compound & space group & system & method & result & experimental value \\
\hline
In3GaTe2Se2 & No. 156 & ε_biax = +2.4% in the (0001) plane & r2SCAN+D3(BJ) & cell length a 4.202 angstrom; unit-cell edge length c 16.96 angstrom; volumetric mass density 5.295 g/cm3; mean distance to the closest neighbouring atom 2.704 angstrom; shortest center-to-vertex distance in the Te coordination polyhedron 2.813 angstrom; d_max from Te to its first coordination shell 2.817 angstrom & - \\
TiTaNbN3 & Imm2 & +0.5% uniaxial strain along [010] & DFT-r2SCAN & cell length a 3.058 angstrom; unit-cell edge length b 4.366 angstrom; unit-cell edge length c 9.325 angstrom; volumetric mass density 9.702 g/cm3; mean distance to the closest neighbouring atom 2.140 angstrom; shortest center-to-vertex distance in the Ti coordination polyhedron 2.075 angstrom & - \\
hexagonal diamond Si & P63/mmc & +2.4% uniaxial strain along [1-100] & DFT-PBEsol & cell length a 3.890 angstrom; unit-cell edge length c 6.305 angstrom; volumetric mass density 2.292 g/cm3; mean distance to the closest neighbouring atom 2.357 angstrom; shortest center-to-vertex distance in the Si coordination polyhedron 2.357 angstrom; d_max from Si to its first coordination shell 2.377 angstrom & unstrained Si (phase not stated): density = 2.33 g/cm³ (77 K); unstrained Si (δ-Si, α-La type, P63/mmc): a = 3.8, c = 6.28 Å (decompressed from β-Si) \\
Al4TeSeS2 & No. 156 & ε_[1-100] = -1.5%, uniaxial & PBE+D3(BJ) & cell length a 3.686 angstrom; unit-cell edge length c 16.19 angstrom; volumetric mass density 3.269 g/cm3; mean distance to the closest neighbouring atom 2.429 angstrom; shortest center-to-vertex distance in the S coordination polyhedron 2.350 angstrom; d_max from S to its first coordination shell 2.364 angstrom & - \\
CuPt-type In0.5Al0.5P & - & - & DFT-PBE & cell length a 4.049 angstrom; unit-cell edge length c 19.88 angstrom; volumetric mass density 3.597 g/cm3; mean distance to the closest neighbouring atom 2.428 angstrom & - \\
Ti6GaSb & No. 187 & at a pressure of 10 GPa & DFT-r2SCAN & cell length a 5.651 angstrom; unit-cell edge length c 4.587 angstrom; volumetric mass density 6.266 g/cm3; mean distance to the closest neighbouring atom 2.806 angstrom; shortest center-to-vertex distance in the Sb coordination polyhedron 2.819 angstrom; d_max from Sb to its first coordination shell 2.826 angstrom & - \\
NaSb3O9 & No. 191 & ε_biax = +1% in the (0001) plane & DFT-PBE & cell length a 7.581 angstrom; unit-cell edge length c 3.963 angstrom; volumetric mass density 4.482 g/cm3; mean distance to the closest neighbouring atom 2.042 angstrom; shortest center-to-vertex distance in the Na coordination polyhedron 2.628 angstrom; d_max from Na to its first coordination shell 2.628 angstrom & - \\
InGaPSb & No. 156 & - & DFT-PBEsol & cell length a 4.217 angstrom; unit-cell edge length c 14.01 angstrom; volumetric mass density 5.191 g/cm3; mean distance to the closest neighbouring atom 2.539 angstrom & - \\